* L12 Fe3Ni in Pm-3m, (111) surface, 4.0 Å film: optB86b-vdW net spin moment 2.22 μB/atom
* Co4SiGe in Pmn21: MVS net spin moment 0.59 μB/atom
* BaF₈Sn₂V(010) in P1̄, t_film = 5.5 Å: HISS net spin moment 0.25 μB/atom
* MnP-type FeAs in Pnma, (001) surface, 11.8 Å film: DFT (PBEsol) (remark: not the ground state) net spin moment 0.42 μB/atom